Computed values

Task: estimate the r²SCAN result for cubic VGa4 [Im-3m].
Answer: calculated E_g 0.00 eV